bare W(110) slab, reaction Ta(NMe2)5 → Ta(NMe2)4* + NMe2* (Ta(NMe2)5 = pentakis(dimethylamido)tantalum) at a full inhibitor layer of acetic acid (bound by AcOH → C2H3O2* + ½ H2; 7.4 per nm²), at a gas pressure of 10 Pa, in a 1.48 nm² simulation cell by transition-state theory on r2SCAN+rVV10 (remark: not checked against measurements; a surface atom is drawn up, over an unknown barrier; from a constrained structure, not a true saddle; the final products' energy is unknown; the inhibitors move aside, over an unknown barrier; with estimated vibrations) → log10 of the site-normalised net rate (s⁻¹) at 150 °C, parallel reactions not considered -88.8, log10 of the site-normalised net rate (s⁻¹) at 250 °C, parallel reactions not considered -73.0, log10 of the site-normalised net rate (s⁻¹) at 350 °C, parallel reactions not considered -62.3
bare Ru(0001) slab, reaction Ru(EtCp)2 → C14H17Ru* + H* (by C-H scission; Ru(EtCp)2 = bis(ethylcyclopentadienyl)ruthenium) at a full inhibitor layer of pivalic acid (bound by tBuCOOH → C5H9O2* + ½ H2; 3.8 per nm²), less one molecule per cell,, at a gas pressure of 10 Pa, in a 1.57 nm² simulation cell by transition-state theory on rev-vdW-DF2//r2SCAN+rVV10 (remark: not checked against measurements; a higher saddle may lie on the way; an unconfirmed saddle; assumes that the H is carried off; the inhibitors move aside, over an unknown barrier; with estimated vibrations) → log10 of the site-normalised net rate (s⁻¹) at 150 °C, parallel reactions not considered -4.7, log10 of the site-normalised net rate (s⁻¹) at 250 °C, parallel reactions not considered -4.1, log10 of the site-normalised net rate (s⁻¹) at 350 °C, parallel reactions not considered -3.7
a-HfO2 with a surface OH coverage of 6.7 per nm², reaction O-H* + HfCp2Me2 → O-Hf(C5H5)Me2* + CpH (HfCp2Me2 = bis(cyclopentadienyl)dimethylhafnium) at a full inhibitor layer of acetic acid (bound by AcOH + OH* → C2H3O2* + H2O; 6.7 per nm²), less one molecule per cell,, at a gas pressure of 10 Pa, in a 1.19 nm² simulation cell by transition-state theory on rev-vdW-DF2//r2SCAN+rVV10 (remark: not checked against measurements; a surface atom is drawn up, over an unknown barrier; from a constrained structure, not a true saddle; one patch of a glass that a learned potential made; with estimated vibrations) → log10 of the site-normalised net rate (s⁻¹) at 150 °C, parallel reactions not considered -25.7, log10 of the site-normalised net rate (s⁻¹) at 250 °C, parallel reactions not considered -21.3, log10 of the site-normalised net rate (s⁻¹) at 350 °C, parallel reactions not considered -18.3
bare (001) face of TiSi2 in the C54 structure (Strukturbericht notation), reaction RuCpEt(CO)2 → C9H9O2Ru* + H* (by C-H scission; RuCpEt(CO)2 = dicarbonyl(cyclopentadienyl)(ethyl)ruthenium), at a gas pressure of 10 Pa, in a 1.57 nm² simulation cell by transition-state theory on r2SCAN+rVV10 (remark: this method missed its lab check on sticking probabilities; assumes that the H is carried off; includes a rearrangement of the surface; the adsorbed molecule has a nearly broken bond; the product is barely a minimum; the slab has a lower form; with estimated vibrations) → log10 of the site-normalised net rate (s⁻¹) at 150 °C, parallel reactions not considered 3.2, log10 of the site-normalised net rate (s⁻¹) at 250 °C, parallel reactions not considered 4.1, log10 of the site-normalised net rate (s⁻¹) at 350 °C, parallel reactions not considered 4.1, log10 of the site-normalised net rate (s⁻¹) at 450 °C, parallel reactions not considered 4.1
a-SiO2 with a surface OH coverage of 4.1 per nm², reaction O-H* + MoCl5 → O-MoCl4* + HCl at a full inhibitor layer of (tert-butyl)(dimethylamino)dimethylsilane (bound by SiMe2(tBu)(NMe2) + H* → SiC6H15* + C2H7N; 2.1 per nm²), at a gas pressure of 10 Pa, in a 1.45 nm² simulation cell by transition-state theory on rev-vdW-DF2//r2SCAN+rVV10 (remark: not checked against measurements; one patch of a glass that a learned potential made; the slab has a lower form; with estimated vibrations) → log10 of the site-normalised net rate (s⁻¹) at 250 °C, parallel reactions not considered -9.9, log10 of the site-normalised net rate (s⁻¹) at 400 °C, parallel reactions not considered -8.0, log10 of the site-normalised net rate (s⁻¹) at 550 °C, parallel reactions not considered -6.8
a-Al2O3 with a surface OH coverage of 7.2 per nm², reaction O-H* + HfCl4 → O-HfCl3* + HCl at a full inhibitor layer of bis(dimethylamino)dimethylsilane (bound by SiMe2(NMe2)2 + H* → SiC4H12N* + C2H7N; 1.8 per nm²), less one molecule per cell,, at a gas pressure of 10 Pa, in a 1.11 nm² simulation cell by transition-state theory on HSE06-D3(BJ)//r2SCAN+rVV10 (remark: not checked against measurements; one patch of a glass that a learned potential made; the slab has a lower form; with estimated vibrations) → log10 of the site-normalised net rate (s⁻¹) at 150 °C, parallel reactions not considered 1.5, log10 of the site-normalised net rate (s⁻¹) at 250 °C, parallel reactions not considered 3.5, log10 of the site-normalised net rate (s⁻¹) at 350 °C, parallel reactions not considered 4.0
bare Mo(110) slab, reaction MoCl5 → MoCl4* + Cl* at a full inhibitor layer of pinacolborane (bound by HBpin → BC6H12O2* + ½ H2; 2.6 per nm²), at a gas pressure of 10 Pa, in a 1.54 nm² simulation cell by transition-state theory on r2SCAN+rVV10 (remark: not checked against measurements; a product has no bond to the surface, and might desorb; an unconfirmed saddle; each molecule is taken to wait as the bound ion; the adsorbed precursor is ionized, so this holds only at about one per cell; the product can fall back, so it assumes a further step that takes 1 s; with estimated vibrations) → log10 of the site-normalised net rate (s⁻¹) at 250 °C, parallel reactions not considered -3.0, log10 of the site-normalised net rate (s⁻¹) at 400 °C, parallel reactions not considered -0.7, log10 of the site-normalised net rate (s⁻¹) at 550 °C, parallel reactions not considered -1.0
clean TiN (100) facet, reaction MoCp2H2 → MoH2(C5H5)* + C5H5* (MoCp2H2 = bis(cyclopentadienyl)dihydridomolybdenum), at a gas pressure of 10 Pa, in a 1.16 nm² simulation cell by transition-state theory on optB88-vdW//r2SCAN+rVV10 (remark: r2SCAN+rVV10 missed its lab check on sticking probabilities; a higher saddle may lie on the way; crowded by its periodic images; the adsorbed molecule has a nearly broken bond; the product can fall back, so it assumes a further step that takes 1 s) → log10 of the site-normalised net rate (s⁻¹) at 150 °C, parallel reactions not considered 2.2, log10 of the site-normalised net rate (s⁻¹) at 250 °C, parallel reactions not considered 1.9, log10 of the site-normalised net rate (s⁻¹) at 350 °C, parallel reactions not considered 1.7, log10 of the site-normalised net rate (s⁻¹) at 450 °C, parallel reactions not considered 1.4
Co native oxide surface model: wurtzite CoO(0001), 5.7 OH/nm², all bridging, reaction O-H* + HfCp(OMe)3 → O-Hf(C5H5)(OMe)2* + MeOH (HfCp(OMe)3 = (cyclopentadienyl)trimethoxohafnium), at a gas pressure of 10 Pa, in a 1.40 nm² simulation cell by transition-state theory on r2SCAN+rVV10 (remark: this method missed its lab check on sticking probabilities; includes a rearrangement of the surface) → log10 of the site-normalised net rate (s⁻¹) at 150 °C, parallel reactions not considered 4.1, log10 of the site-normalised net rate (s⁻¹) at 250 °C, parallel reactions not considered 4.1, log10 of the site-normalised net rate (s⁻¹) at 350 °C, parallel reactions not considered 4.1, log10 of the site-normalised net rate (s⁻¹) at 450 °C, parallel reactions not considered 4.0
(0001)-oriented 4H-SiC whose topmost Si atoms each carry one chemisorbed H, reaction Si-H* + MoO2Cl2 → Si-Cl* + MoHO2Cl, at a gas pressure of 10 Pa, in a 0.98 nm² simulation cell by transition-state theory on HSE06-D3(BJ)//r2SCAN+rVV10 (remark: r2SCAN+rVV10 missed its lab check on sticking probabilities; on the hexagonally stacked one of this polytype's two terraces; with estimated vibrations) → log10 of the site-normalised net rate (s⁻¹) at 150 °C, parallel reactions not considered -13.2, log10 of the site-normalised net rate (s⁻¹) at 250 °C, parallel reactions not considered -10.8, log10 of the site-normalised net rate (s⁻¹) at 350 °C, parallel reactions not considered -9.2, log10 of the site-normalised net rate (s⁻¹) at 450 °C, parallel reactions not considered -8.0
hydroxylated monoclinic ZrO2(-111), with 4.5 bridging OH per nm², reaction O-H* + Hf(NMe2)4 → O-Hf(NMe2)3* + HNMe2 (Hf(NMe2)4 = tetrakis(dimethylamido)hafnium) at a full inhibitor layer of aniline (bound by aniline + OH* → C6H6N* + H2O; 2.3 per nm²), less one molecule per cell,, 1.33 nm² cell, gas at 10 Pa by transition-state theory on ωB97M-V//r2SCAN+rVV10 (remark: not checked against measurements; other bonds change too; with estimated vibrations) → log10 of the site-normalised net rate (s⁻¹) at 150 °C, parallel reactions not considered 4.1, log10 of the site-normalised net rate (s⁻¹) at 250 °C, parallel reactions not considered 4.1, log10 of the site-normalised net rate (s⁻¹) at 350 °C, parallel reactions not considered 4.0
β-Si3N4(0001) with Si-H and NH surface densities of 6.0 and 6.0 nm⁻², reaction N-H* + SiMe3(NMe2) → N-SiMe3* + HNMe2 (SiMe3(NMe2) = (dimethylamino)trimethylsilane), at a gas pressure of 10 Pa, in a 1.50 nm² simulation cell by transition-state theory on HSE06-D3(BJ)//r2SCAN+rVV10 (remark: r2SCAN+rVV10 missed its lab check on sticking probabilities) → log10 of the site-normalised net rate (s⁻¹) at 150 °C, parallel reactions not considered -23.4, log10 of the site-normalised net rate (s⁻¹) at 250 °C, parallel reactions not considered -19.9, log10 of the site-normalised net rate (s⁻¹) at 350 °C, parallel reactions not considered -17.5, log10 of the site-normalised net rate (s⁻¹) at 450 °C, parallel reactions not considered -15.7
a-Ta2O5 with a surface OH coverage of 4.7 per nm², reaction SiMe2(NMe2)2 → SiC6H18N2(H)* (in which the surface's O-H bond parts, with what it took from the surface in brackets; SiMe2(NMe2)2 = bis(dimethylamino)dimethylsilane), at a gas pressure of 10 Pa, in a 1.27 nm² simulation cell by transition-state theory on optB88-vdW//r2SCAN+rVV10 (remark: r2SCAN+rVV10 missed its lab check on sticking probabilities; no saddle was found; one patch of a glass that a learned potential made; the product can fall back, so it assumes a further step that takes 1 s; the slab has a lower form) → log10 of the site-normalised net rate (s⁻¹) at 150 °C, parallel reactions not considered 4.2, log10 of the site-normalised net rate (s⁻¹) at 250 °C, parallel reactions not considered 1.0, log10 of the site-normalised net rate (s⁻¹) at 350 °C, parallel reactions not considered -1.5, log10 of the site-normalised net rate (s⁻¹) at 450 °C, parallel reactions not considered -3.4
Cu2O(100) slab with 5.6 bridge-bonded OH per nm² (native Cu oxide model), reaction O-H* + MoO2Br2 → O-MoOBr2(OH)*, at a gas pressure of 10 Pa, in a 1.43 nm² simulation cell by transition-state theory on rev-vdW-DF2//r2SCAN+rVV10 (remark: this method missed its lab check on sticking probabilities; an electron probably moves on adsorption; its electronic state is in doubt; the product can fall back, so it assumes a further step that takes 1 s; with estimated vibrations) → log10 of the site-normalised net rate (s⁻¹) at 150 °C, parallel reactions not considered -2.8, log10 of the site-normalised net rate (s⁻¹) at 250 °C, parallel reactions not considered -2.9, log10 of the site-normalised net rate (s⁻¹) at 350 °C, parallel reactions not considered -4.5, log10 of the site-normalised net rate (s⁻¹) at 450 °C, parallel reactions not considered -5.7
bare Cu(111) slab, reaction MoCl5 → MoCl4* + Cl* at a full inhibitor layer of butanethiol (bound by BuSH → C4H9S* + ½ H2; 6.1 per nm²), less one molecule per cell,, at a gas pressure of 10 Pa, in a 1.48 nm² simulation cell by transition-state theory on optB88-vdW//r2SCAN+rVV10 (remark: not checked against measurements; each molecule is taken to wait as the bound ion; from a constrained structure, not a true saddle; includes a rearrangement of the surface; the adsorbed precursor is ionized, so this holds only at about one per cell; the inhibitors move aside, over an unknown barrier; the product can fall back, so it assumes a further step that takes 1 s; the top may be a constrained point on the way into the layer; with estimated vibrations) → log10 of the site-normalised net rate (s⁻¹) at 250 °C, parallel reactions not considered 0.0, log10 of the site-normalised net rate (s⁻¹) at 400 °C, parallel reactions not considered -1.6, log10 of the site-normalised net rate (s⁻¹) at 550 °C, parallel reactions not considered -3.7
amorphous WO3 slab with a surface OH density of 4.1 per nm², modeling the native oxide on tungsten, reaction [C4H12NSi]H* + MoCl5 → [C4H12NSi]MoCl4* + HCl at a full inhibitor layer of bis(dimethylamino)dimethylsilane (bound by SiMe2(NMe2)2 + 2 H* → SiC4H13N* + C2H7N; 2.0 per nm²), at a gas pressure of 10 Pa, in a 1.46 nm² simulation cell by transition-state theory on HSE06-D3(BJ)//r2SCAN+rVV10 (remark: not checked against measurements; a product has no bond to the surface, and might desorb; one patch of a glass that a learned potential made; other bonds change too; the reference layer relaxed to a lower form; with estimated vibrations) → log10 of the site-normalised net rate (s⁻¹) at 250 °C, parallel reactions not considered 3.9, log10 of the site-normalised net rate (s⁻¹) at 400 °C, parallel reactions not considered 3.3, log10 of the site-normalised net rate (s⁻¹) at 550 °C, parallel reactions not considered 2.8
amorphous TiO2 with 4.1 OH per nm², reaction O-H* + TiCl4 → O-TiCl3* + HCl at a full inhibitor layer of bis(dimethylamino)dimethylsilane (bound by SiMe2(NMe2)2 + H* → SiC4H12N* + C2H7N; 2.0 per nm²), 1.46 nm² cell, gas at 10 Pa by transition-state theory on HSE06-D3(BJ)//r2SCAN+rVV10 (remark: not checked against measurements; from a constrained structure, not a true saddle; one patch of a glass that a learned potential made; the products lie above the transition state; with estimated vibrations) → log10 of the site-normalised net rate (s⁻¹) at 150 °C, parallel reactions not considered -0.3, log10 of the site-normalised net rate (s⁻¹) at 250 °C, parallel reactions not considered 0.2, log10 of the site-normalised net rate (s⁻¹) at 350 °C, parallel reactions not considered 0.6
amorphous MoO3 slab with a surface OH density of 4.1 per nm², modeling the native oxide on molybdenum, reaction O-H* + MoO2(acac)2 → O-MoO(OH)(acac)2* (MoO2(acac)2 = bis(acetylacetonato)dioxomolybdenum), at a gas pressure of 10 Pa, in a 1.46 nm² simulation cell by transition-state theory on r2SCAN+rVV10 (remark: this method missed its lab check on sticking probabilities; an upper limit; from a constrained structure, not a true saddle; one patch of a glass that a learned potential made; the product can fall back, so it assumes a further step that takes 1 s; with estimated vibrations) → log10 of the site-normalised net rate (s⁻¹) at 150 °C, parallel reactions not considered -13.7, log10 of the site-normalised net rate (s⁻¹) at 250 °C, parallel reactions not considered -11.5, log10 of the site-normalised net rate (s⁻¹) at 350 °C, parallel reactions not considered -11.5, log10 of the site-normalised net rate (s⁻¹) at 450 °C, parallel reactions not considered -12.3